Calculated properties

[ωB97M-V//ωB97X-D3(BJ)] the gas-phase dissociation CF2BrCF2Br⁻ → CF2BrCFBr + F⁻, parent molecule: 1,2-dibromotetrafluoroethane (remark: not checked against measurements): ΔE of dissociation at 0 K = 2.81 eV
[ωB97M-V//ωB97X-D3(BJ)] NH₂⁺ formation by elimination of neutral Si(NH₂)₂ from gas-phase Si(NH₂)₃⁺ (remark: not checked against measurements): ΔE of dissociation at 0 K = 8.15 eV
[ωB97M-V//ωB97X-D3(BJ)] C₂HF₅⁺ → F⁺ + CHF₂CF₂ in the gas phase, parent molecule: pentafluoroethane (remark: not checked against measurements): ΔE of dissociation at 0 K = 10.95 eV
[ωB97M-V//ωB97X-D3(BJ)] formation of the WCl₅⁻ product ion from gas-phase WCl₅(SH)⁻ by SH loss (remark: not checked against measurements; far from the other functionals): ΔE of dissociation at 0 K = 1.85 eV
[ωB97M-V//ωB97X-D3(BJ)] bond cleavage in gaseous RhH(CO)₃⁻ yielding Rh(CO)₃⁻ and a neutral H atom (remark: not checked against measurements): ΔE of dissociation at 0 K = 1.91 eV
[ωB97M-V//ωB97X-D3(BJ)] gas-phase dissociation ZnMe(dmae)⁺ (rearranged) → ZnMe + dmae⁺ (rearranged), dmae: 2-dimethylaminoethoxo (remark: not checked against measurements): ΔE of dissociation at 0 K = 1.37 eV
[ωB97M-V//ωB97X-D3(BJ)] gas-phase dissociation GaMe(iBu)⁺ → Ga(iBu) + CH3⁺ (remark: not checked against measurements): ΔE of dissociation at 0 K = 5.57 eV
[ωB97M-V//ωB97X-D3(BJ)] the gas-phase dissociation C2F5CN⁺ (much stretched) → CF2CF2CN⁺ + F, parent molecule: pentafluoropropionitrile (remark: not checked against measurements; DFT may falsely share the charge between the ion's pieces): ΔE of dissociation at 0 K = 2.40 eV
[ωB97M-V//ωB97X-D3(BJ)] unimolecular decomposition RhS₂⁻ → S⁻ + RhS in vacuum (remark: not checked against measurements; unsure, as CCSD(T) disagrees; a ground state's spin is unsure; spin-contaminated; lacks the spin-orbit correction): ΔE of dissociation at 0 K = 3.68 eV
[ωB97M-V//ωB97X-D3(BJ)] gas-phase dissociation GaMe(OtBu)⁺ → GaMe⁺ + OtBu (remark: not checked against measurements): ΔE of dissociation at 0 K = 3.87 eV
[ωB97M-V//ωB97X-D3(BJ)] gas-phase dissociation InMe(nBu)⁺ → InMe + nBu⁺ (rearranged) (remark: not checked against measurements): ΔE of dissociation at 0 K = 2.37 eV
[ωB97M-V//ωB97X-D3(BJ)] gas-phase dissociation ZrCl3(NEt2)⁺ → ZrCl2(NEt2) + Cl⁺ (remark: not checked against measurements): ΔE of dissociation at 0 K = 9.67 eV
[ωB97M-V//ωB97X-D3(BJ)] the gas-phase dissociation RuCpMe(CO)2⁻ → RuCpMe(CO)⁻ + CO (remark: not checked against measurements): ΔE of dissociation at 0 K = 0.72 eV
[ωB97M-V//ωB97X-D3(BJ)] gas-phase dissociation Ga(EtCp)Me⁺ → Ga(EtCp) + CH3⁺ (remark: not checked against measurements): ΔE of dissociation at 0 K = 4.85 eV
[ωB97M-V//ωB97X-D3(BJ)] the gas-phase dissociation AlMe(NCO)⁺ → AlMe⁺ + NCO (remark: not checked against measurements): ΔE of dissociation at 0 K = 4.67 eV
[ωB97M-V//ωB97X-D3(BJ)] gas-phase dissociation SiCpH3⁻ → SiH3 + Cp⁻ (remark: not checked against measurements; the ion is at best metastable): ΔE of dissociation at 0 K = 0.61 eV